First-principles data

Task: estimate the DFT-HSE06 result for La on Al's site next to Mg on Al's site in alpha-Al2O3 (R-3c) (charge 0, spin 1/2, about C1 symmetry, nucleus: Mg with 6 O at 1.89 to 2.27 Å, part of the defect, 2.27 Å from the atom with the most spin) (remark: the isotropic part lacks core polarization).
Answer: smallest-magnitude principal value of the ²⁵Mg hyperfine tensor 2.82 MHz, principal value of A(²⁵Mg) with the second-largest magnitude 2.97 MHz and principal value of A(²⁵Mg) with the greatest magnitude 3.29 MHz